orthorhombic ordered Ta0.25Nb0.75N [Imm2, no. 44] by PET-MAD-S 1.6 (machine-learned potential) (remark: without LO-TO splitting) -> ω_max(Γ) 667 1/cm
cubic GaP, Cd-for-Ga substitution (Cd_Ga), site fraction 1/16 by DFT (PBE) -> cell length a 5.527 Å, mean dopant-site bond length (CN = 4) 2.520 Å, lattice volume change on a per-atom basis 1.279 %
S4 Se1 Sn2 Te3 Zr2, two-dimensional crystal by MACE-MPA-0 (machine-learned potential) -> heat of formation -0.76 eV per atom
monoclinic ordered InSe0.5S0.5 [Cm, no. 8], two-dimensional crystal, 2-layer stack by HSE06@PBE -> computed minimum vertical band gap 1.883 eV
tetragonal Ag1 Li1(001) slab [I41/amd, no. 141], t_film = 7.5 Å by PBE+D4 -> WF 3.36 eV
monoclinic Al1 As1 In1 P1 [Cm, no. 8] by PET-OMAD-S (machine-learned potential) -> mean atomic volume 24.0 Å3/atom
rhombohedral Al3 O6 Sc1 [R3, no. 146], neutral Al vacancy (V_Al) (site 2 of 3), 40 atoms per supercell by HSE06 hybrid DFT -> computed largest energy gap near the Fermi level 5.710 eV, computed energy gap between occupied and unoccupied states 0.264 eV, total magnetization of the cell 3 Bohr magnetons, highest spin magnetic moment among all atomic sites 0.531 Bohr magnetons
orthorhombic P1 Sb1 W1(010) slab [Cmc21, no. 36], t_film = 18.1 Å by DFT (PBEsol) (remark: doubtful) -> near-Fermi-level density of states (DOS, window half-width ≈ 0.2 eV) 0.345 states/eV per atom
monoclinic Al2 N6 Sc3 Y1 [Cm, no. 8], C-for-N substitution (C_N) (site 6 of 6), 5.56% C substitution by r2SCAN meta-GGA -> total magnetization of the cell 1 Bohr magnetons, highest spin magnetic moment among all atomic sites 0.350 Bohr magnetons
rhombohedral B1 P1 Ta2(11-20) slab [R-3m, no. 166], t_film = 6.7 Å by r2SCAN+rVV10 -> computed VBM–CBM gap 0.00 eV
orthorhombic O1 S1 Ti2 [Imm2, no. 44] by SevenNet-0+D3(BJ) (machine-learned potential) -> mean atomic volume 12.2 Å3/atom
tetragonal Cd1 Cl2 [P-4m2, no. 115], two-dimensional crystal, 1-layer slab by PBEsol+D3(BJ) -> cleavage energy 0.36 J/m2
tetragonal Ba1 Ir1 O4 Sr1 [I4mm, no. 107] by DFT (PBEsol) (remark: doubtful) -> near-Fermi-level density of states (DOS, window half-width ≈ 0.4 eV) 0.433 states/eV per atom, near-E_F spin polarization -6.29 %, highest spin magnetic moment among all atomic sites 0.170 Bohr magnetons
ZrTi2FeNi2 [P21/m] by MACE-MPA-0 (machine-learned potential) (remark: doubtful; without LO-TO splitting) -> ω_max(Γ) 281 1/cm
rhombohedral ordered Ga1.5Al0.5O3 [R3, no. 146], neutral Al vacancy (V_Al), 40-atom host supercell, chemical potentials taken from the elemental phases by AM05 (remark: doubtful: it includes the strain energy of another functional's geometry) -> energy of formation 12.18 eV
GaAl2BN4 [Pm] by r2SCAN+rVV10 -> cell length a 3.111 Å, cell parameter along the b axis 2.940 Å, unit cell dimension c 8.837 Å
trigonal Cu2 Ga1 O4 Sc1 [P-3m1, no. 164], neutral Ga self-interstitial (Ga_i), 32 atoms per supercell by DFT-LDA -> computed energy gap between occupied and unoccupied states 0.000 eV
B1 YN(001) slab, t_film = 9.7 Å by LAK -> E_vac − E_VBM 3.41 eV
orthorhombic Ge3 O8 Zr1 [Pmmm, no. 47], neutral Ge vacancy (V_Ge) (site 3 of 3), 36 atoms per supercell by r2SCAN meta-GGA -> total magnetization of the cell 3.926 Bohr magnetons, highest spin magnetic moment among all atomic sites 0.683 Bohr magnetons
Al1 N1, thin (001)-oriented layer, around 10 Å in thickness by DFT-LDA -> E_vac − E_CBM 1.59 eV
trigonal Ni1 S1 [P-3m1, no. 164], neutral S-on-Ni antisite defect (S_Ni), 36 atoms per supercell by DFT (PBE) -> near-Fermi-level density of states (DOS, window half-width ≈ 0.4 eV) 0.744 states/eV per atom
monoclinic Cu3 Ni2(100) slab [C2/m, no. 12], t_film = 10.8 Å by r2SCAN+rVV10 (remark: doubtful: it includes the strain energy of another functional's geometry) -> surface formation energy 2.62 J/m2
rhombohedral ordered In0.2Ga0.8Sb(11-20) slab [R3m, no. 160], t_film = 4.4 Å by DFT (PBEsol) -> E_vac − E_VBM 4.84 eV
NiAs-type FeTe(11-20) slab, t_film = 8.0 Å by rVV10 (remark: doubtful: it includes the strain energy of another functional's geometry) -> surface formation energy 0.85 J/m2